Calculated properties

formula & space group & system & functional & remark & result \\
\hline
the gas-phase protolysis Hf(N(CH3)2)4 + CH3OH → Hf(N(CH3)2)3(CH3O) + HN(CH3)2 & - & - & transition-state theory with Eckart tunneling on r²SCAN-D4//ωB97X-D3(BJ) & the same calculation in ωB97M-V missed its lab check on rates; overstated, as the saddle lies below the reactants & log10 of the rate constant in cm³ molecule⁻¹ s⁻¹ (100 °C, high-pressure limit) -9.6; log10 of the rate constant in cm³ molecule⁻¹ s⁻¹ (200 °C, high-pressure limit) -10.4; log10 of the rate constant in cm³ molecule⁻¹ s⁻¹ (300 °C, high-pressure limit) -11.1; log10 of the rate constant in cm³ molecule⁻¹ s⁻¹ (400 °C, high-pressure limit) -11.6 \\
wolfram & Pm-3n, cubic & chlorine at an interstitial site (Cl(i)), most stable site, Cl next to 5 W & r2SCAN & - & Bader charge of Cl -1.10 e; Bader volume of Cl 12.3 Å³ \\
bare AlAs (110) surface & - & reaction PH2C(CH3)3(g) → PHC(CH3)3* + H* (dissociative adsorption; PHC(CH3)3 goes to the Al atom and H to the As atom) at two bonded surface atoms (bare Al and bare As), 1.36 nm² cell & r²SCAN+rVV10 & - & length of the new P-Al bond in the product 2.34 Å; length of the new H-As bond in the product 1.51 Å \\
α-AlF3(01-12) at its sixfold site & - & reaction Al* + F* + H2(g) → AlH* + HF(g) at a top Al atom (originally bonded to 6 F), 1.92 nm² cell & HSE06-D3(BJ)//r²SCAN+rVV10 & not checked against measurements & reaction energy of the ligand's uptake 1.76 eV \\
an adatom of Ge on free-standing monolayer 2H-MoSe2 & - & - & r²SCAN+rVV10 & not checked against measurements & binding energy of the free neutral atom to the sheet (positive if bound) 1.24 eV \\
ScF3(100) slab at its fivefold-coordinated site & - & ligand transfer F* + SiCl(CH3)3 → Cl* + SiF(CH3)3, which hands Cl to a top Sc atom (originally bonded to 5 F), 1.62 nm² cell & ωB97M-V//r²SCAN+rVV10 & not checked against measurements & energy of the most strongly bound state found (relative to the separated reactants) -1.79 eV; reaction energy (from the most strongly bound state found to the separated products) 1.40 eV \\
β-gallia & C2/m, monoclinic & zinc–indium defect pair (Zn(Ga)–In(Ga)), charge 0, spin 1/2, on the Ga site with 4 O at a mean 1.84 Å and the Ga site with 6 O at a mean 2.00 Å, about Cs symmetry, nucleus: Ga with 6 O at 1.88 to 2.10 Å, 4.35 Å from the atom with the most spin, mean of 2 alike & DD-PBE0 on HSE06 geometries & the sign means little, as η is near 1 & quadrupole coupling eQVzz/h of ⁶⁹Ga -17.5 MHz \\
In-Ga-O in the amorphous phase (In:Ga at. ratio 2:1) & - & In atom (bonded to 5 O; 3.61 Å from the defect) at an O vacancy (charge +2; the missing O was bonded to 2 In and 1 Ga; nearest metals Ga at 2.0 Å, In at 2.0 Å, In at 2.5 Å, In at 3.4 Å and In at 3.4 Å) & r2SCAN & not checked against measurements; a learned potential made the glass; without the cell's charged background, about 0.2 eV higher per unit of positive charge; with the core hole its sign may differ & initial-state In 1s binding-energy shift (relative to its element's mean in the defect-free film) 0.03 eV; initial-state In 1s binding-energy shift (relative to the same atom without the defect) 0.02 eV \\
migration of Zn atoms through the bulk copper lattice & - & - & r2SCAN & this method missed its lab check & activation energy including any defect formation 1.91 eV \\
rhombohedral barium titanium oxide & R3m, rhombohedral & substitutional yttrium on the barium site (Y(Ba)) & DD-RSH-CAM & not converged with the cell's size; this method missed its lab check on levels & zero phonon line (hole capture at charge 0) 3.89 eV; relaxation energy (hole capture at charge 0) 1.12 eV; mean phonon energy (hole capture at charge 0) 81 meV; lower bound on the Huang Rhys factor (hole capture at charge 0) 13.9; classical barrier to nonradiative capture (hole capture at charge 0) 1.72 eV; emission peak if radiative (hole capture at charge 0) 2.77 eV \\
hydroxylated (-111) surface of monoclinic HfO2 with 2.3 terminal OH/nm² and 2.3 bridging OH/nm² & - & loss peak (mostly the O-H stretch of hydrogen-bonded OH bonded to two Hf) in the infrared difference spectrum (after less before, reacting groups only, field normal to the surface, 20 cm-1 line width) of the step O-H* + O-Hf(OH)3* → (O)2Hf(OH)2* + H2O (earlier: HfCl4 binds at O-H and loses Cl as HCl, then H2O replaces the grafted group's Cl with OH, releasing HCl (three times)), 1.3 nm² cell & r²SCAN+rVV10 & not checked against measurements; the product may have lower forms & infrared intensity lost (per cell, as that of one line of the same height) 31 km/mol \\
gaseous CoF2Cl & - & name: chlorodifluorocobalt & binary-encounter-Bethe (BEB) theory on G0W0 levels//ωB97X-D3(BJ) & not checked against measurements & total electron-impact ionization cross section at 200 eV 7.55 Å²; total electron-impact ionization cross section at 500 eV 5.01 Å²; total electron-impact ionization cross section at 1000 eV 3.21 Å² \\
H2* → 2 H* on aluminum-terminated Al3Ta(110) precovered with 6.5 iodine atoms per square nanometre & - & 1.4 nm² cell & RPBE//rev-vdW-DF2 & the layer has a lower arrangement that the search missed; the layer rearranges into a higher form than its reference, and a lower one may exist; the saddle is mainly another motion than the bond's breaking; it binds differently on the clean surface & energy of the transition state less that on the clean surface, both relative to the gas -0.10 eV \\
ZrO2 in the antipolar Pbca structure with a cation-site Sn doping level of 6.25% & - & clamped to the polar phase's (001) plane at +2% biaxial strain, in its own lowest orientation, one quasi-random Zr30Sn2O64 cell & LDA & not checked against measurements & energy relative to the polar Pca21 film -17.0 meV per formula unit \\
H interstitial near the interface of SiO2 on both c-plane faces of 4H-SiC (model no. 3) & - & 1.2 Å into the amorphous SiO2 from interface 1, the Si face, (0001), of 4H-SiC against SiO2, bonded to 1 C at charge +1, bonded to 1 Si at charge -1 & HSE06 & one site in one model; this method missed its lab check & effective correlation energy U (charge 0) 0.96 eV \\
In-Ga-Zn oxide (amorphous, 2:1:1 metal atomic ratio) & - & metal atom (of those within 4 Å) whose 1s level changes most at an O vacancy (charge +2) & HSE06 on r²SCAN geometries & such values missed their lab check; a learned potential made the glass; most sites include a lasting rearrangement of the glass & size of the quadrupole coupling C_Q of ⁷¹Ga (mean over 5 sites where that is Ga) 26.5 MHz; size of the quadrupole coupling C_Q of ⁷¹Ga (lowest of 5 sites where that is Ga) 12.6 MHz; size of the quadrupole coupling C_Q of ⁷¹Ga (highest of 5 sites where that is Ga) 40.7 MHz; scatter (1σ) of the size of the quadrupole coupling C_Q of ⁷¹Ga (over 5 sites where that is Ga) 12.8 MHz \\
amorphous In-Ga-Zn oxide (In:Ga:Zn = 1:4:1) & - & Ga atom (bonded to 4 O; 3.41 Å from the defect) at interstitial H (charge +1; as a hydroxyl; nearest metals Ga at 2.3 Å, Ga at 2.6 Å, In at 2.7 Å, Zn at 3.0 Å and Ga at 3.2 Å) & r2SCAN & not checked against measurements; a learned potential made the glass; without the cell's charged background, about 0.2 eV higher per unit of positive charge; with the core hole its sign may differ & initial-state Ga 1s binding-energy shift (relative to its element's mean in the defect-free film) 0.07 eV; initial-state Ga 1s binding-energy shift (relative to the same atom without the defect) 0.10 eV \\
interstitial H near the interface of SiO2 on Si0.5Ge0.5(001) strained to Si & - & 1.1 Å into the amorphous SiO2 from interface 2, bonded to 1 O at charge +1, bonded to 1 Si at charge -1 & HISS & one site in one model; its rebonding leaves an atom further out short of a bond; the same calculation in HSE06 missed its lab check & transition level above valence band of Si0.5Ge0.5 (+1/0) 0.33 eV; transition level above valence band of Si0.5Ge0.5 (0/-1) 0.54 eV \\
clean a-Al2O3 slab & - & Cl atom (bonded to Al of the surface) of reacted SiH2Cl2 (split into ClH2Si (on O) and Cl (on Al)), coverage 0.90 per nm² & r²SCAN on r²SCAN+rVV10 geometries & one small patch, and a learned potential made the glass; other products may be lower & Bader charge of Cl (ground state) -0.82 e; Bader charge of Cl (with the core hole, counting its charge) 0.03 e; adsorbate's gain of Bader electrons with the core hole (which overstates the charge transfer) 0.13 \\
ruthenium monoaluminide & Pm-3m, cubic & random distribution of W on the Al sublattice, 6.1 per 100 lattice sites, or 12% of the Al sites & LDA on PBEsol geometries & - & density of states at the Fermi level 0.65 states/(eV atom) \\
wz-ZnO with a cation-site Co concentration of 25% & - & stress-free, one quasi-random Zn36Co12O48 cell & PBEsol & not checked against measurements; an electronic state is unsure & lattice constant a 3.219 Å; lattice constant c 5.207 Å \\
oxygen-vacancy–chlorine complex near the interface of an amorphous HfO2 film on amorphous SiO2 & - & 1.2 Å into the amorphous HfO2 from interface 1 & HISS & one site in one model; not checked against measurements & binding energy (positive if bound) relative to a free Cl atom (charge 0 before and after) 3.73 eV; binding energy (positive if bound) relative to a free Cl atom (Fermi level at the CBM of amorphous HfO2) 4.68 eV \\
wurtzite aluminium nitride & - & substitutional yttrium on the aluminum site (Y(Al)), charge +1, spin 1/2, about Cs symmetry, nucleus: Al with 4 N at 1.85 to 1.96 Å, 1.96 Å from the atom with the most spin & r²SCAN on HSE06 geometries & the isotropic part lacks core polarization & isotropic ²⁷Al hyperfine coupling a -18.8 MHz; axial ²⁷Al hyperfine coupling b (A∥ = a + 2b) 0.65 MHz \\
MFM capacitor at V = 0 (film: Pca21 ZrO2 (001), both electrodes: TiN (111) with Ti termination) & - & 8 cation planes thick, rock-salt TiN strained to fit the film, abrupt single-domain model, polarization counted from cubic fluorite, with 1/2 O removed for each outermost cation at its top interface, polarized toward the top interface & PBEsol on r²SCAN+rVV10 geometries & the same calculation in HSE06 missed its lab check; a band edge is near the Fermi level in r2SCAN+rVV10, so carriers may spill into the film; electrons in the film probably pin an interface's barrier & electron barrier (interface that the polarization points away from) 0.73 eV; electron barrier (interface that the polarization points toward) 0.24 eV; hole barrier (interface that the polarization points away from) 3.13 eV; hole barrier (interface that the polarization points toward) 3.63 eV \\